A Ga atom (bonded to 4 O and 1 H; to 4 O without the defect; 1.96 Å from the defect) at interstitial H (charge -1; as H on metal; nearest metals Zn at 1.6 Å, Ga at 2.0 Å, Zn at 3.0 Å, Zn at 3.1 Å and In at 3.2 Å) in low-density a-InGaZnO$_{4}$ (ρ = 5.53 g/cm³) was studied in r2SCAN (remark: not checked against measurements; a learned potential made the glass; usually not the lowest form at this charge; without the cell's charged background, about 0.2 eV higher per unit of positive charge; with the core hole its sign may differ), where its initial-state Ga 1s binding-energy shift (relative to its element's mean in the defect-free film) equals 0.15 eV and its initial-state Ga 1s binding-energy shift (relative to the same atom without the defect) equals -0.13 eV.
An F atom (in C4F6, which has no bond to the surface; bonded to C; F-C 1.30 Å; one of 2 alike) of reacted octafluorocyclobutane (split into C4F6 (with no bond to the surface) and 2 × F (on Si)) on bare Si(100) slab with p(2×2) dimer buckling (coverage 0.85 per nm²) was studied in r²SCAN+rVV10 (remark: other products may be lower), where its height above the adsorbate-free surface's top heavy atom equals 4.6 Å.
Within r²SCAN molecular dynamics, the recoil ejection of O from the surface of rearranged form of bare β-Ga2O3(010) (kick along the outward normal to the O atom, which has 2 O-Ga bonds to the surface and is outermost, 1.37 nm² cell at 0 K, one trajectory after a recoil of 8.276 eV) is found to have a force pulling the O back (at 5.54 fs) of 4.14 eV/Å, a force pulling the O back (at 11.92 fs) of 4.66 eV/Å, a force pulling the O back (at 19.72 fs) of 2.04 eV/Å, a force pulling the O back (at 28.7 fs) of 1.76 eV/Å, a force pulling the O back (at 40.56 fs) of 1.27 eV/Å and a force pulling the O back (at 53.91 fs) of 0.80 eV/Å.
Sr$_{3}$Hg$_{2}$ in P4/mbm (r2SCAN structure) was studied in r²SCAN+SOC (remark: a lower, magnetic state may exist), where its ballistic conductance per area (across the (001) plane) equals 0.252 ×10¹⁵ S/m², its ballistic conductance per area (across the (100) plane) equals 0.177 ×10¹⁵ S/m², its ballistic conductance per area (across the (110) plane) equals 0.194 ×10¹⁵ S/m², its ballistic conductance per area (across the (101) plane) equals 0.258 ×10¹⁵ S/m² and its ballistic conductance per area (across the (111) plane) equals 0.260 ×10¹⁵ S/m².
Mn on Ga's site next to a vacancy of Ga in wurtzite GaN in P63mc (net spin 2 μB at charge -1 and 3 μB at charge -2) was studied in HSE06 (remark: the spin is unsure; may be a broken-symmetry spin state; such values missed their lab check), where its relaxation energy (charge -1, from the geometry of charge -2) equals 0.54 eV, its Huang Rhys factor (charge -1, from the geometry of charge -2) equals 13, its effective phonon energy (charge -1, along the -1/-2 configuration coordinate) equals 36 meV, its relaxation energy (charge -2, from the geometry of charge -1) equals 0.65 eV, its Huang Rhys factor (charge -2, from the geometry of charge -1) equals 14 and its effective phonon energy (charge -2, along the -1/-2 configuration coordinate) equals 39 meV.
TiO⁺ → O⁺ + Ti (gas phase) was studied in ωB97M-V//ωB97X-D3(BJ) (remark: not checked against measurements; a ground state's spin is unsure), where its dissociation energy at 0 K equals 13.52 eV.
Within optB86b-vdW on r²SCAN geometries, sodium impurity atoms dissolved in HfN in Fm$\bar{3}$m (rich limits set by the pure elements or spontaneous vacancies, ignoring other compounds) (remark: not checked against measurements) is found to have an equilibrium activation energy of diffusion as an interstitial, from its most stable site (Hf-rich) of 9.73 eV and an equilibrium activation energy of diffusion as an interstitial, from its most stable site (N-rich) of 11.39 eV.
CHCHCHC(CH)CHC* + O* → CCHCHC(CH)CHC* + OH* on Ru(0001) was studied in rev-vdW-DF2, where its C-H distance in the transition state (breaking bond) equals 1.56 Å, its H-O distance in the transition state (forming bond) equals 1.33 Å, its magnitude of the transition state's imaginary frequency (rigid slab) equals 1561 cm-1, its net Bader charge on the adsorbate in the transition state equals -2.10 e and its zero-point correction to the forward barrier equals -0.12 eV.
An In atom (bonded to 5 O; 3.74 Å from the defect) at an O vacancy holding two H (charge +2; as one H on metal and a hydroxyl; the missing O was bonded to 1 In and 3 Zn; nearest metals Zn at 1.9 Å, Zn at 2.2 Å, In at 2.3 Å, Zn at 2.8 Å and Zn at 3.1 Å) in a-InZnO (In:Zn = 1:5) was studied in LAK on r²SCAN geometries (remark: such values missed their lab check, which had only other elements; a learned potential made the glass), where its quadrupole coupling C_Q of ¹¹⁵In equals 245 MHz.
the gas-phase reaction SiCl(CH3)3 + cyclo[OSiH2OSiH2] → Si(CH3)3(OSiH2OSiH2Cl) (second reactant: a molecular model of a siloxane ring of two Si; surface modeled: silica) was studied in ωB97X-D3(BJ), where its Si-Cl distance (reacting bond in the first reactant) equals 2.08 Å, its Si-Cl Mayer bond order (reacting bond in the first reactant) equals 1.09, its Hirshfeld charge on the Si in the first reactant equals 0.39 e, its Si-O distance (reacting bond in the second reactant) equals 1.68 Å, its Si-O Mayer bond order (reacting bond in the second reactant) equals 1.06 and its Hirshfeld charge on the Si at the reaction site in the second reactant equals 0.5 e.
Within r²SCAN+rVV10, an O vacancy near the interface of SiO$_{2}$ on Si$_{0.75}$Ge$_{0.25}$(001) strained to Si (0.1 Å into the amorphous SiO2 from interface 1, total charge 0, reaction: Si-Si + H2O → Si-OH + H-Si) (remark: one path at one site in one model; not checked against measurements) is found to have a forward barrier of 1.55 eV, a reverse barrier of 2.65 eV and a reaction energy (final less initial state) of -1.10 eV.
Within rev-vdW-DF2, CCHCHC(CH)CHC* + O* → CCHCHC(C)CHC* + OH* on Rh(111) (remark: not checked against measurements) is found to have a reaction energy (each species adsorbed separately) of 0.14 eV.
Si$_{4}$O$_{5}$N$_{2}$/Si(001) interface with a nearby oxygen vacancy (1.9 Å into the amorphous Si4O5N2 from interface 1, total charge 0, reaction: among the atoms of Si-Si + H2O, a step that breaks Si-Si and O-H and forms Si-H and Si-H) was studied in HISS + transition-state theory with a kT/h prefactor (remark: one path at one site in one model; a more direct path may be much lower; not checked against measurements), where its log10 of the zero-point-corrected forward rate per second (at 125 °C) equals 1.0, its log10 of the zero-point-corrected forward rate per second (at 400 °C) equals 6.1, its log10 of the zero-point-corrected reverse rate per second (at 125 °C) equals 3.0 and its log10 of the zero-point-corrected reverse rate per second (at 400 °C) equals 7.3.
Within r2SCAN, Ni$_{3}$Sn in P6$_{3}$/mmc (remark: not checked against measurements) is found to have a share of the projected density of states at the Fermi level (Ni s orbitals) of 4 %, a share of the projected density of states at the Fermi level (Ni p orbitals) of 3 %, a share of the projected density of states at the Fermi level (Ni d orbitals) of 80 %, a share of the projected density of states at the Fermi level (Sn s orbitals) of 2 % and a share of the projected density of states at the Fermi level (Sn p orbitals) of 11 %.
Within r2SCAN, an O atom (bonded to 1 In, 1 Ga and 1 Zn; 2.75 Å from the defect) at interstitial H (charge -1; as H on metal; nearest metals Zn at 1.6 Å, Zn at 2.0 Å, Ga at 2.5 Å, In at 3.2 Å and In at 3.2 Å) in a-InGaZnO (In:Ga:Zn = 4:2:3) (remark: not checked against measurements; a learned potential made the glass; usually not the lowest form at this charge; without the cell's charged background, about 0.2 eV higher per unit of positive charge; with the core hole its sign may differ) is found to have an initial-state O 1s binding-energy shift (relative to its element's mean in the defect-free film) of -0.28 eV and an initial-state O 1s binding-energy shift (relative to the same atom without the defect) of -0.25 eV.
WF6 adsorbed on a full inhibitor layer of acetic acid (bound by AcOH + OH* → C2H3O2* + H2O; 3.4 per nm²), less one molecule per cell, on amorphous SiO2 with 4.1 OH per nm² (1.45 nm² cell) was studied in rev-vdW-DF2//r²SCAN+rVV10 (remark: not checked against measurements; one patch of a glass that a learned potential made; the slab has a lower form), where its molecular adsorption energy (negative if bound) equals -0.25 eV.
Within ωB97X-D3(BJ), gaseous Mo(PMe3)2⁺ (sextet, cation of: bis(trimethylphosphine)molybdenum) is found to have a zero-point energy of 6.276 eV.
diffusion of the Si vacancy along the Σ5 (310)[001] symmetric tilt grain boundary in fluorite NiSi2 was studied in RPBE (remark: not checked against measurements), where its segregation energy from the same defect in bulk NiSi2 (negative if bound) equals 0.17 eV.
a slab model of the tetragonal ZrO$_{2}$ (112) surface (P42/nmc, free-standing, 8 cation layers) (indexed on a 3.6 × 3.6 × 5.2 Å cell, 1×2 cell, bare) was studied in PBEsol on r²SCAN+rVV10 geometries (remark: not checked against measurements; it may have no barrier to the lower form; only metastable), where its surface energy (mean of both faces) equals 1.55 J/m2, its energy relative to the bulk monoclinic (P21/c) phase equals 527.2 meV per cation and its magnitude of the difference between its faces' vacuum levels equals 0.29 eV.
a capacitor at V = 0 (film: wurtzite Al$_{0.67}$Sc$_{0.33}$N (0001), both electrodes: NbN (111) with N termination) (8 cation planes thick, ordered alloy with zigzag chains of the rarer cation, rock-salt NbN strained to fit the film, abrupt single-domain model, planes counted from the interface that the polarization points away from) was studied in r²SCAN+rVV10 (remark: not checked against measurements; the electrode is strained by up to 5.0%; an electrode reconstructed), where its out-of-plane polar cation-anion offset in cation plane 1 equals 0.44 Å, its out-of-plane polar cation-anion offset in cation plane 2 equals 0.51 Å, its out-of-plane polar cation-anion offset in cation plane 3 equals 0.51 Å, its out-of-plane polar cation-anion offset in cation plane 4 equals 0.51 Å, its out-of-plane polar cation-anion offset in cation plane 5 equals 0.51 Å and its out-of-plane polar cation-anion offset in cation plane 6 equals 0.51 Å.
monoclinic (P21/c) Hf0.5Zr0.5O2 with Be on 3.12% of the cation sites and compensating vacancies on 1.56% of the O sites (clamped to the polar phase's (111) plane at +2% biaxial strain, in its own lowest orientation, one quasi-random Zr16Hf15BeO63 cell) was studied in LDA (remark: not checked against measurements), where its shortest edge of the pseudocubic cell equals 4.905 Å, its middle edge of the pseudocubic cell equals 5.063 Å and its longest edge of the pseudocubic cell equals 5.275 Å.
Ba3Cd2As4 in C2/m (r2SCAN structure, axes b < c < a) was studied in LAK + Boltzmann transport with a constant mean free path (remark: not checked against measurements; without dispersion, so weakly bound layers or chains may lie too far apart; its Fermi surface is small, so slight doping could change this greatly; it has a gap, or nearly one, in some functional, so may be no metal), where its transverse orbital magnetoresistance Δρ/ρ (averaged over three axes, with field times mean free path at 100 T nm) equals 4.8 %, its transverse orbital magnetoresistance Δρ/ρ (averaged over three axes, with field times mean free path at 1000 T nm) equals 180 %, its longitudinal orbital magnetoresistance Δρ/ρ (averaged over three axes, with field times mean free path at 100 T nm) equals 1.5 % and its longitudinal orbital magnetoresistance Δρ/ρ (averaged over three axes, with field times mean free path at 1000 T nm) equals 9.5 %.
The etch step (*Ge)(*GeH)(*Si)Si(OH) + HCl(g) → (*Ge)(*GeH)SiCl(OH) + *SiH (HCl breaking the Si-Si back bond) on (100)-oriented Si$_{0.5}$Ge$_{0.5}$ with every surface dimer passivated as Si–OH and Ge–H, on alternate sides of the dimer row (at the Si that starts bonded to O at 1.66, Si at 2.36, Ge at 2.40 and Ge at 2.47 Å, whose 2.36 Å bond breaks, 1.22 nm² cell) was studied in r²SCAN+rVV10 (remark: this method missed its lab check on barriers; a lower path may exist; one random arrangement of the alloy), where its activation barrier (from the adsorbed state) equals 1.36 eV, its transition-state energy (relative to the separated reactants) equals 0.87 eV and its reverse barrier equals 1.52 eV.
gaseous Ni(CO)⁻ (doublet, anion of: carbonylnickel) was studied in ωB97X-D3(BJ), where its zero-point energy equals 0.197 eV.